Computed values

formula & space group & method & remark & mixing enthalpy with respect to Immm Sn$_{3}$SeTe$_{2}$ and Immm Sn$_{3}$SeS$_{2}$ [meV per atom] \\
\hline
monoclinic SSeSn$_{3}$Te & #5 & PBEsol & doubtful: the cell and its end members may not have kept one structure & 21.64 \\